Computed values

## orthorhombic Mo8W3Nb(010) slab (Cmmm, orthorhombic), 9.4 Å thick
HSE06 hybrid DFT results
theoretical bandgap energy: 0.00 eV

## tetragonal VCu2S4 (P-42m, tetragonal), two-dimensional crystal, layer count 1
rVV10 results
electron work function: 6.10 eV

## monoclinic GaPt2Si(001) slab (P21/m, monoclinic), 18.7 Å thick
r²SCAN+SOC results
electron work function: 4.16 eV

## orthorhombic IrZr(001) slab (Cmcm, orthorhombic), 4.3 Å thick
DFT (PBEsol) results
density of states within about 0.2 eV of the Fermi energy: 0.692 states/eV per atom

## SrCu<sub>2</sub>O<sub>2</sub> (I4<sub>1</sub>/amd), B incorporated on the Cu sublattice, 25% B-doped
DFT (PBEsol) results
remark: doubtful: the cell's symmetry or starting geometry may have kept it from a lower structure
theoretical occupied-unoccupied gap: 0.000 eV

## tetragonal AlInLi2Se4 (I-42m, tetragonal), neutral point defect V_Li, 40-atom supercell, elemental reference states
r²SCAN+rVV10 results
E_f: 3.48 eV

## Sc5Ag4Zn (P4/mmm)
DFT (PBEsol) results
bulk modulus B0: 90 GPa

## trigonal PbThI6 (P-31c, trigonal)
DD-r²SCANH results
theoretical largest Eg near the Fermi energy: 3.700 eV
theoretical occupied-unoccupied gap: 3.700 eV

## CdHgZn2S4 (I-4)
DFT (PBEsol) results
remark: doubtful
mean clamped-ion dielectric constant: 7.173
n_avg (long-wavelength limit, mean over directions): 2.678

## monoclinic NiFeBaP2 (C2, monoclinic), neutral point defect V_Ni, 30 atoms per supercell
r2SCAN meta-GGA results
mean radial shift ⟨Δr⟩ of the defect's first neighbours (negative if inward): 0.002 angstrom
largest displacement of a host atom: 0.034 angstrom

## tetragonal Hg2GePbP4 (I-4, tetragonal)
MS1 results
heat of formation: 0.13 eV/atom

## tetragonal Al2GeS(110) slab (I-42d, tetragonal), 3.9 Å thick
EV93 results
electron affinity: 3.27 eV

## tetragonal Zr2ScMg(110) slab (P4mm, tetragonal), 11.1 Å thick
PET-MAD-S 1.6 (machine-learned potential) results
surface energy γ: 1.36 J m⁻²

## InGa2P2As (P3m1), C substituting for As (site 2 of 2), 1 in 6
HSE06 hybrid DFT results
theoretical largest Eg near the Fermi energy: 1.446 eV
theoretical occupied-unoccupied gap: 0.000 eV

## B2 iron monoaluminide, point defect Hg_Al, doped with 25% mercury
r²SCAN+rVV10 results
remark: doubtful: the cells may be in different spin or electronic states, so their differences needn't come from the stated change
density of states within about 0.4 eV of the Fermi energy: 1.046 states/eV per atom
spin polarization near EF: -73.20 %

## monoclinic TiZr2HfS8 (Cm, monoclinic), neutral point defect V_S (site 6 of 8), 24 atoms per supercell
DFT-LDA results
remark: doubtful: the moment doesn't fit the electron count, so bands are partly filled on this k-mesh
net μ_spin per cell: 1.436 Bohr magnetons
maximum local spin moment: 0.384 Bohr magnetons

## rhombohedral AgNaC2N2 (R-3m, rhombohedral), point defect Hg_Ag, 1 out of 4
DFT (PBEsol) results
remark: doubtful
net μ_spin per cell: 0.479 Bohr magnetons
maximum local spin moment: 0.013 Bohr magnetons

## tetragonal Al2Ni2Sc(100) slab (P4/nmm, tetragonal), 3.8 Å thick
r²SCAN-L results
density of states within about 0.2 eV of the Fermi energy: 0.705 states/eV per atom

## orthorhombic Pt2PdSrO6 (Cmmm, orthorhombic), neutral point defect V_O (4-fold site), 30 atoms per supercell
r2SCAN meta-GGA results
theoretical largest Eg near the Fermi energy: 0.296 eV
theoretical occupied-unoccupied gap: 0.296 eV

## tetragonal RuNb3 (P4/mmm, tetragonal), point defect Ti_Nb (next to 8 Nb), 1 out of 24
HSE06 hybrid DFT results
density of states within about 0.4 eV of the Fermi energy: 0.480 states/eV per atom

## Na2Sc2TiSn3O12 (R3)
MACE-MPA-0 (machine-learned potential) results
elastic constant C44: 70.38 GPa
highest Γ-point phonon frequency of the simulation cell: 723.8 cm^-1
excess enthalpy over a mechanical mixture of R3 NaScTi2O6 and R3 NaScSn2O6: 2.080 meV/atom
Poisson's ratio νH in the Hill approximation: 0.283
longitudinal sound velocity vl (polycrystalline): 6.837 km s⁻¹
aggregate shear-wave velocity VS: 3.760 km s⁻¹

## tetragonal InPtRhSc (I-4m2, tetragonal)
r2SCAN meta-GGA results
cell length a: 4.308 angstrom
c-axis length: 7.249 angstrom
ρ: 11.30 g/cc
mean nearest-neighbour (NN) spacing: 2.815 angstrom
minimum interatomic distance: 2.815 angstrom

## orthorhombic Cr2MnTeO8 (Cmmm, orthorhombic)
MACE-MPA-0 (machine-learned potential) results
remark: not the ground state
bulk modulus B0: 189 GPa

## tetragonal BeSiSb2(110) slab (I-42d, tetragonal), 6.1 Å thick
LAK results
remark: doubtful
electron work function: 5.04 eV

## orthorhombic La3As2S (Immm, orthorhombic)
DFT (PBEsol) results
remark: without LO-TO splitting
highest phonon wavenumber at q = 0 (without LO–TO splitting): 222 cm^-1

## VCrIr6 (P-6m2), Fe substituting for Ir (site 2 of 2), 1 in 18
r²SCAN+rVV10 results
density of states within about 0.4 eV of the Fermi energy: 0.603 states/eV per atom

## trigonal potassium hexafluoroiridate(IV) (K2IrF6) (P-3m1, trigonal), neutral point defect V_F, 27-atom supercell, elemental reference states
HSE06 hybrid DFT results
remark: doubtful: it includes the strain energy of another functional's geometry
E_f: 3.78 eV

## orthorhombic GaIn4P4Sb(100) slab (Imm2, orthorhombic), 8.4 Å thick
HSE12s+SOC results
theoretical bandgap energy: 1.17 eV

## V2MoPd (P4/nmm)
r2SCAN meta-GGA results
volume per atom: 14.3 Å3/atom

## AlDy, (110)-oriented slab, thickness: approx. 10 Å
DFT (PBEsol) results
electron work function: 3.22 eV

## BaSrGe3 (Cmcm), (001) surface, 6.3 Å film
r2SCAN meta-GGA results
theoretical bandgap energy: 0.00 eV

## Chevrel phase Mo6CaS8, point defect P_S (next to 1 Ca and 3 Mo), 1 out of 16
DFT (PBEsol) results
density of states within about 0.4 eV of the Fermi energy: 0.545 states/eV per atom